DFT results

Task: estimate the r²SCAN result for a V_Te center in CdTe (N↑ − N↓ equivalent to 1 μB at q = +1 and 0 μB at q = 0) (remark: one charge is never the lowest (negative U)).
Answer: mass-weighted lattice relaxation ΔQ between the +1 and 0 charge states 18.83 amu^½ Å and maximum atomic displacement between charge states +1 and 0 1.46 Å

Task: estimate the HISS result for a Zn_Y center in cubic Y2O3 (6-fold O-coordinated Y site, mean distance 2.28 Å, total magnetic moment 3 μB for q = +2 and 2 μB for q = +1, metastable configuration for q = +2) (remark: the same atoms are lower as another defect).
Answer: mass-weighted lattice relaxation ΔQ between the +2 and +1 charge states 2.99 amu^½ Å and maximum atomic displacement between charge states +2 and +1 0.22 Å

Q: What does DD-r²SCAN give for the Zr_Si-S_O associate in quartz (SiO2) (space group #154) (total spin moment of 1 μB in the +3 charge state and 0 μB in the +2 charge state, with a metastable structure in the +2 charge state) (remark: it has rearranged away from the named sites; an unsure charge correction)?
A: The mass-weighted lattice relaxation ΔQ between the +3 and +2 charge states is 10.73 amu^½ Å and the maximum atomic displacement between charge states +3 and +2 is 0.69 Å.

Task: estimate the HISS result for a Zr_i center in monoclinic ZrO2 (total spin moment of 0 μB in the 0 charge state and 1 μB in the -1 charge state, with a metastable structure in the 0 charge state).
Answer: mass-weighted lattice relaxation ΔQ between the 0 and -1 charge states 8.98 amu^½ Å and maximum atomic displacement between charge states 0 and -1 0.79 Å

Q: What does DD-r²SCAN give for the H_i-Y_Hf associate in monoclinic HfO2 (space group #14) (total spin moment of 1 μB in the -1 charge state and 0 μB in the -2 charge state, with a metastable structure in the -1 charge state) (remark: one charge is never the lowest (negative U); the pair isn't bound at some charges)?
A: The mass-weighted lattice relaxation ΔQ between the -1 and -2 charge states is 4.01 amu^½ Å and the maximum atomic displacement between charge states -1 and -2 is 0.48 Å.

Task: estimate the HSE06 result for the Mg_C-Ge_C associate in C (space group #227) (N↑ − N↓ equivalent to 1 μB at q = +1 and 0 μB at q = 0) (remark: it has rearranged away from the named sites).
Answer: mass-weighted lattice relaxation ΔQ between the +1 and 0 charge states 0.65 amu^½ Å and maximum atomic displacement between charge states +1 and 0 0.10 Å

Q: What does HSE06 give for interstitial H near the a-HfO2/a-SiO2 interface (z = 1.8 Å into a-HfO2 (z = 0 at interface 1), nearest bonded atoms 1 O at q = +1 and 2 Hf at q = -1) (remark: one site in one model; its depth differs with its charge; this method missed its lab check; includes rebonding)?
A: The 1D configuration coordinate offset ΔQ, charge states +1/-1 is 10.9 amu^½ Å.

Task: estimate the HISS result for a Sr_Ga center in beta-Ga2O3 (space group #12) (gallium site having 6 oxygen neighbours, mean distance 2.00 Å, excess of spin-up over spin-down worth 1 μB at charge +2 and 2 μB at charge +1) (remark: the same atoms are lower as another defect; the spin is unsure; may be a broken-symmetry spin state).
Answer: mass-weighted lattice relaxation ΔQ between the +2 and +1 charge states 2.64 amu^½ Å and maximum atomic displacement between charge states +2 and +1 0.19 Å